Simulation summary

1. TiAu4 (#139): optB86b-vdW (remark: doubtful: it includes the strain energy of another functional's geometry) enthalpy of formation -0.09 eV atom⁻¹